Within GGA-PBEsol, HfZrTiSe6 (P3m1, No. 156) is found to have a ΔHf of -0.97 eV per atom.
Y2Li2MgSn (P-6m2, No. 187) was studied in revPBE, where its ΔHf equals -0.26 eV per atom.
MgGeO2 (P4/nmm, No. 129) was studied in vdW-DF-cx, where its ΔHf equals -1.79 eV per atom.
NaLiMn3O6 (C2, No. 5) was studied in r2SCAN+rVV10 (remark: doubtful: it includes the strain energy of another functional's geometry), where its ΔHf equals -2.14 eV per atom.
Within AM05, InAlO3 (R3m, No. 160) is found to have a ΔHf of -2.24 eV per atom.
Rh5CoAl6 (Cmmm, No. 65) was studied in PET-OMat-S (machine-learned potential), where its ΔHf equals -0.99 eV per atom.
Al4TeSeS2 (P3m1, No. 156) was studied in PBE+D3(BJ), where its ΔHf equals -0.64 eV per atom.
HfTaCSi (R3m, No. 160) was studied in GGA-PBEsol, where its ΔHf equals -0.63 eV per atom.
Within GGA-PBEsol, EuCo2P2 (I4/mmm, No. 139) is found to have a ΔHf of -1.04 eV per atom.
Within optB88-vdW, YAP (YAlO3) is found to have a ΔHf of -3.72 eV per atom. In experiments on YAlO3 (Pnma), the formation enthalpy is -1813.4 kJ/mol (perovskite, 298 K).
Cd3MgTe2Se2 (Pm, No. 6) was studied in WC (remark: doubtful: it includes the strain energy of another functional's geometry), where its ΔHf equals -0.58 eV per atom.
CaCuGeSe3 (P-6, No. 174) was studied in GGA-PBE, where its ΔHf equals -0.52 eV per atom.